Simulation summary

Calculations on RuSi (Pm-3m) (under (110)[001] shear, all other stress components relaxed) with r2SCAN yield a lowest phonon frequency at 7% shear strain (small-supercell wavevectors, translational modes excluded, negative if imaginary) of 3.41 THz and a lowest phonon frequency at 10.5% shear strain (small-supercell wavevectors, translational modes excluded, negative if imaginary) of 1.79 THz.

With r2SCAN, we obtain for Ru (P63/mmc) (under (11-20)[0001] shear, all other stress components relaxed) (remark: past the first instability in r2SCAN) a lowest phonon frequency at 14% shear strain (small-supercell wavevectors, translational modes excluded, negative if imaginary) of -3.44 THz.

With r2SCAN, we obtain for TiO2 (I41/amd) (anatase, (001)[010] shear, remaining stresses relaxed to zero) a lowest phonon frequency at 14% shear strain (small-supercell wavevectors, translational modes excluded, negative if imaginary) of 3.10 THz and a lowest phonon frequency at 17.5% shear strain (small-supercell wavevectors, translational modes excluded, negative if imaginary) of 3.16 THz.

With r2SCAN, we obtain for CdTe (F-43m) (in tension along [210], other stresses relaxed) a lowest vibrational frequency of a small supercell strained 20% in tension (rigid translations removed, imaginary shown as negative) of 0.78 THz.

With r2SCAN, we obtain for WC (P-6m2) (isostructural with WC, [1-100] shear on (0001), isotropic pressure held at 4 GPa, remaining stresses relaxed, stress and strain in excess of their hydrostatic values) a lowest phonon frequency at 14% shear strain (small-supercell wavevectors, translational modes excluded, negative if imaginary) of 4.00 THz.

With r2SCAN, we obtain for AlN (P63mc) (wurtzite, uniaxial compression along [2-1-10], all other stress components relaxed) (remark: past the first instability in r2SCAN) a minimum phonon frequency over q-points commensurate with a small supercell at a compressive strain of 14% (excluding acoustic modes at Γ, imaginary given as negative) of 3.93 THz.

Calculations on ZnO (P63mc) (wurtzite, uniaxial compression along [2-1-10], all other stress components relaxed) with r2SCAN (remark: past the first instability in r2SCAN) yield a minimum phonon frequency over q-points commensurate with a small supercell at a compressive strain of 14% (excluding acoustic modes at Γ, imaginary given as negative) of 1.45 THz, a minimum phonon frequency over q-points commensurate with a small supercell at a compressive strain of 16% (excluding acoustic modes at Γ, imaginary given as negative) of 1.34 THz, a minimum phonon frequency over q-points commensurate with a small supercell at a compressive strain of 18% (excluding acoustic modes at Γ, imaginary given as negative) of 1.21 THz, a minimum phonon frequency over q-points commensurate with a small supercell at a compressive strain of 20% (excluding acoustic modes at Γ, imaginary given as negative) of 1.11 THz and a minimum phonon frequency over q-points commensurate with a small supercell at a compressive strain of 30% (excluding acoustic modes at Γ, imaginary given as negative) of -4.91 THz.

Calculations on Al3Sc (Pm-3m) (L12 phase, uniaxially compressed along [111] with the remaining stresses relaxed to zero) with r2SCAN (remark: past the first instability in r2SCAN) yield a minimum phonon frequency over q-points commensurate with a small supercell at a compressive strain of 14% (excluding acoustic modes at Γ, imaginary given as negative) of -0.66 THz, a minimum phonon frequency over q-points commensurate with a small supercell at a compressive strain of 16% (excluding acoustic modes at Γ, imaginary given as negative) of -3.66 THz and a minimum phonon frequency over q-points commensurate with a small supercell at a compressive strain of 18% (excluding acoustic modes at Γ, imaginary given as negative) of -5.05 THz.